First-principles data

We ran r2SCAN on Sc4RuRh2 (space group R-3m) and found that its electrons per atom (filled shells, Sc 3d) is 1.8, its band centre from the Fermi level (filled shells, Sc 3d) is -2.00 eV, its electrons per atom (filled shells, Ru 4d) is 7.7, its band centre from the Fermi level (filled shells, Ru 4d) is -1.89 eV, its electrons per atom (filled shells, Rh 4d) is 8.5 and its band centre from the Fermi level (filled shells, Rh 4d) is -2.66 eV.